compound, symmetry, system, functional, remark, result
Fe7Co4Ni3, "P4mm, #99", strained +0.75% in shear between [110] and [001], PBEsol, -, electronic DOS in a window of about ±0.4 eV centered on the Fermi energy 1.059 states/eV per atom; electron spin polarization in an energy window around E_F -68.07 %; maximum atom-resolved spin moment 2.705 Bohr magnetons; strain energy 0.238 meV atom⁻¹; stress in shear 0.917 GPa
HfNb2TiSi8, "Amm2, #38", -, PW91, -, electronic DOS in a window of about ±0.4 eV centered on the Fermi energy 0.427 states/eV per atom
TiTaNbN3, "C2/m, #12", -, PBE, -, electronic DOS in a window of about ±0.4 eV centered on the Fermi energy 0.447 states/eV per atom; relative energy E_rel (reference: Imm2 ordering) 1.749 meV atom⁻¹
TaSiCSn, P3m1, -, PBE, -, electronic DOS in a window of about ±0.4 eV centered on the Fermi energy 0.647 states/eV per atom
TaNb5C2N4, "C2/m, #12", -, PBE, -, electronic DOS in a window of about ±0.4 eV centered on the Fermi energy 0.374 states/eV per atom
Ti3Mo5CN7, "Cm, #8", -, revTPSS, -, electronic DOS in a window of about ±0.4 eV centered on the Fermi energy 0.390 states/eV per atom
ZrTi7N8, "C2/m, #12", under biaxial strain of +1% in the (001) plane, vdW-DF-C09, -, electronic DOS in a window of about ±0.4 eV centered on the Fermi energy 0.397 states/eV per atom
RuCoNi2Si8, "P2/m, #10", -, r2SCAN, -, electronic DOS in a window of about ±0.4 eV centered on the Fermi energy 0.232 states/eV per atom
TiMoSe2Te2, Pm, at 1 GPa, r2SCAN+rVV10, -, electronic DOS in a window of about ±0.4 eV centered on the Fermi energy 0.582 states/eV per atom
LuFe6Ge3Si3, "P-6m2, #187", +1.6% strain applied along the [0001] axis, PBEsol, -, electronic DOS in a window of about ±0.4 eV centered on the Fermi energy 0.792 states/eV per atom; electron spin polarization in an energy window around E_F -42.81 %; maximum atom-resolved spin moment 1.298 Bohr magnetons; uniaxial tensile stress (negative in compression) 4.565 GPa
CoZn5O6, "P3m1, #156", "ε_biax = +2% in the (0001) plane, all other strains zero", PBEsol, doubtful, electronic DOS in a window of about ±0.4 eV centered on the Fermi energy 0.181 states/eV per atom; electron spin polarization in an energy window around E_F -85.51 %
MgCo2, "P6_3/mmc, #194", treated as non-magnetic, PBE, -, electronic DOS in a window of about ±0.4 eV centered on the Fermi energy 1.329 states/eV per atom
NiCu8Sb3, "I-4m2, #119", -, PBEsol, doubtful, electronic DOS in a window of about ±0.4 eV centered on the Fermi energy 0.362 states/eV per atom
AuCuSn2, "P-31m, #162", -, PBE+D3(BJ), -, electronic DOS in a window of about ±0.4 eV centered on the Fermi energy 0.350 states/eV per atom
BiAsPI, P3m1, -, PBE+D3, -, electronic DOS in a window of about ±0.4 eV centered on the Fermi energy 0.393 states/eV per atom
ZrTa3Nb4N8, "P3m1, #156", "ε_biax = +1% in the (0001) plane, all other strains zero", rev-vdW-DF2, -, electronic DOS in a window of about ±0.4 eV centered on the Fermi energy 0.240 states/eV per atom
Hf5NbN6, "C2/m, #12", -, PBE, -, electronic DOS in a window of about ±0.4 eV centered on the Fermi energy 0.303 states/eV per atom
NbCo6Ge6, P6/mmm, on the lattice of NbRh6Ge6, PBEsol, -, electronic DOS in a window of about ±0.4 eV centered on the Fermi energy 0.996 states/eV per atom
HfZrTiN3, P3m1, "+1.6% biaxial strain in the (0001) plane, other dimensions held", WC, -, electronic DOS in a window of about ±0.4 eV centered on the Fermi energy 0.369 states/eV per atom
PdNi9Al2, "P4/mmm, #123", under biaxial strain of -3% in the (001) plane, WC, -, electronic DOS in a window of about ±0.4 eV centered on the Fermi energy 1.139 states/eV per atom; electron spin polarization in an energy window around E_F -30.54 %; maximum atom-resolved spin moment 0.417 Bohr magnetons
TaNbC2, R-3m, -, rVV10, -, electronic DOS in a window of about ±0.4 eV centered on the Fermi energy 0.338 states/eV per atom
Ti5NbC3N3, "Cm, #8", -2.4% strain applied along the [100] axis, MS2, -, electronic DOS in a window of about ±0.4 eV centered on the Fermi energy 0.321 states/eV per atom
W15Co, Pm-3m, -, r2SCAN, -, electronic DOS in a window of about ±0.4 eV centered on the Fermi energy 0.500 states/eV per atom; electron spin polarization in an energy window around E_F 2.74 %; maximum atom-resolved spin moment 1.809 Bohr magnetons
Ti6C5N, "P-3m1, #164", lattice fixed to that of Zr6C5N, PW91, -, electronic DOS in a window of about ±0.4 eV centered on the Fermi energy 0.251 states/eV per atom